Simulation summary

Formula, System, Theory, Remark, Result
α-cristobalite SiO2(101) with 4.9 single silanols per nm², "reaction O-MoCl4* + H2O → O-MoCl3(OH)* + HCl (co-reactant's ligand exchange; following O-H* + MoCl5 → O-MoCl4* + HCl; the grafted Mo is bonded to one O of the surface), 1.63 nm² cell", RPBE//r2SCAN+rVV10, not checked against measurements, "adsorption energy before reaction (negative if bound) -0.38 eV; reaction energy (from the separated reactants to the separated products) 0.19 eV; reaction energy (from the separated reactants to the separated products, at the best site found) 0.14 eV; reaction energy (from the separated reactants to the adsorbed products, before desorption) 0.10 eV; desorption energy of the gaseous product 0.09 eV"
"bare Ge(100), with buckled dimers (p(2×2))", "etch step CCl4(g) → CCl3 (on 1 Ge) + Cl (on 1 Ge) (CCl4 breaking its C-Cl bond), 1.28 nm² cell", RPBE//r2SCAN+rVV10, not checked against measurements, adsorption energy before reaction (negative if bound) 0.31 eV; reaction energy (from the separated reactants to the product) -1.70 eV
pristine Pd(111) surface, "reaction SiMe3(NMe2) → SiMe3* + NMe2* (dissociative adsorption), lateral cell area of 1.05 nm²", rev-vdW-DF2//r2SCAN+rVV10, not checked against measurements; its electronic state is in doubt, "adsorption energy before reaction (negative if bound) -1.17 eV; reaction energy (from the separated reactants to the product) -0.65 eV; reaction energy (from the separated reactants to the product, at the best site found) -1.19 eV"
adsorbate-free AlN(10-10), "etch step *NH + HCl(g) → Cl (on 1 Al) + *NH-H (HCl splitting its H-Cl bond; once the site has reacted with 1 HCl), 0.93 nm² slab model", RPBE//r2SCAN+rVV10, not checked against measurements, adsorption energy before reaction (negative if bound) -0.17 eV; reaction energy (from the separated reactants to the product) -1.71 eV
bare amorphous InGaZnO4, "etch step *ZnF + HF(g) → *ZnF-F + H (on 1 O) (HF splitting its H-F bond; once the site has reacted with 1 HF), at a site with one Zn that starts bonded to F at 1.96, O at 1.96, O at 1.98 and O at 2.04 Å, 1.16 nm² cell", rev-vdW-DF2//r2SCAN+rVV10, not checked against measurements; one patch of a glass that a learned potential made; the reference surface relaxed to a lower form, adsorption energy before reaction (negative if bound) -0.83 eV; reaction energy (from the separated reactants to the product) -0.74 eV
"hydrogen-passivated (2×1) reconstruction of the silicon (001) surface, outside the reaction site", "reaction GeH4(g) → GeH3* + H* (dissociative adsorption) at the two atoms of one dimer (bare Si and bare Si), lateral cell area of 2.36 nm²", r2SCAN+rVV10, not checked against measurements, adsorption energy before reaction (negative if bound) -0.33 eV; reaction energy (from the separated reactants to the product) -2.51 eV
β-Si3N4(0001) surface with 6.0 NH2/nm² and 6.0 NH/nm², "reaction N-H* + B2H6 → N-B2H5* + H2 (first ligand exchange), lateral cell area of 1.50 nm²", r2SCAN+rVV10, not checked against measurements, "adsorption energy before reaction (negative if bound) -0.33 eV; reaction energy (from the separated reactants to the separated products, at the best site found) -1.26 eV"
"hydrogen-covered Si0.5Ge0.5 (001) surface with 2×1 periodicity, apart from the reaction site, with in-plane lattice constrained to silicon (ε = −2.0%)", "reaction SiHCl3(g) → SiHCl2* + Cl* (dissociative adsorption; SiHCl2 goes to the Ge atom and Cl to the Si atom) at the two atoms of one dimer (bare Si and bare Ge), lateral cell area of 2.36 nm²", HSE06-D3(BJ)//r2SCAN+rVV10 with a ωB97M-V cluster correction, not checked against measurements; one random arrangement of the alloy, adsorption energy before reaction (negative if bound) -0.60 eV; reaction energy (from the separated reactants to the product) -2.29 eV